La on Ni's site in amorphous Ni50Ta50, mean over sites
functional: RPBE on r2SCAN geometries
remark: not checked against measurements; a learned potential made the glass; some hops differ from the host atom's; only 1 site gave a value; sites were chosen for an easy hop of the host's atom
solute–vacancy binding energy for an adjacent Ni vacancy (positive = attraction): 0.46 eV